Calculations on a regular Sn-O bond near the interface of amorphous SiO2 on rutile SnO2(101) (0.8 Å into the rutile SnO2 from interface 1, total charge 0, reaction: Sn-O + H2 → Sn-H + H-O) with r2SCAN+rVV10 (remark: one path at one site in one model; the bonds that change differ from those named; not checked against measurements) yield a forward energy barrier of 0.70 eV, an Ea,rev of 1.54 eV and an energy of the final state relative to the initial state of -0.84 eV.
With DFT-r2SCAN, we obtain for a near-interface Si dangling bond with three O back-bonds at SiO2/Si(001) (3.1 Å into the amorphous SiO2 from interface 1, total charge 0, reaction: Si-F + H2O → Si-OH + HF) (remark: one path at one site in one model; not checked against measurements) a forward energy barrier of 1.46 eV, an Ea,rev of 1.04 eV and an energy of the final state relative to the initial state of 0.42 eV.
With RPBE, we obtain for a V_O defect in the vicinity of the interface between Al2O3 and the In-terminated (001) surface of InP (0.1 Å into the amorphous Al2O3 from interface 1, the upper cation-terminated (001) face of InP against Al2O3, total charge 0, reaction: the O vacancy + H2 → 2 H on its cations) (remark: one path at one site in one model; not checked against measurements) a forward energy barrier of 0.95 eV.
With DFT-HSE06, we obtain for germanium dangling bond with two Ge neighbors and one O neighbor, near the interface between Ge(001) and HfO2 (0.4 Å into the Ge from interface 2, the lower (001) face of Ge against HfO2, total charge 0, reaction: Ge-H + H′2 → Ge-H′ + HH′) (remark: one path at one site in one model; an end point may not be fully relaxed; more than one step, with one saddle converged; the path dips below its start; not checked against measurements) a forward energy barrier of 0.54 eV.
Calculations on a near-interface V_O at Ge(001)/GeO2, interface model 2 (1.5 Å into the Ge from interface 1, total charge 0, reaction: Ge-Ge + H2 → Ge-H + H-Ge) with HISS (remark: one path at one site in one model; not checked against measurements) yield a forward energy barrier of 2.74 eV.
Calculations on an unsaturated bond on three-coordinate Si (nearest neighbors Ge, O and Si) near the boundary between SiO2 and the (001) face of Si0.5Ge0.5 strained to the lattice parameter of Si (0.7 Å into the Si0.5Ge0.5 from interface 2, total charge 0, reaction: Si-H + HF → Si-F + H2) with HISS (remark: one path at one site in one model; not checked against measurements) yield a forward energy barrier of 1.43 eV.
Calculations on Si3≡C• adatom over a second-layer C near the polar-face SiO2/4H-SiC interface (0.5 Å into the amorphous SiO2 from interface 1, the Si face, (0001), of 4H-SiC against SiO2, total charge 0, reaction: C• + HF → C-F + H) with RPBE (remark: one path at one site in one model; a route with other bond changes is lower; the released atom ends up bonded, not free; an end point may not be fully relaxed; more than one step, with one saddle converged; the path dips below its start; not checked against measurements) yield a forward energy barrier of 1.64 eV.
Calculations on an O vacancy near the interface of SiO2 on Si0.75Ge0.25(001) strained to Si (0.9 Å into the Si0.75Ge0.25 from interface 1, total charge 0, reaction: Si-Si + H2O → Si-OH + H-Si) with DFT-HSE06 (remark: one path at one site in one model; the bonds that change differ from those named; the reactants have a lower arrangement; not checked against measurements) yield a forward energy barrier of 0.33 eV and an energy of the final state relative to the initial state of -1.09 eV.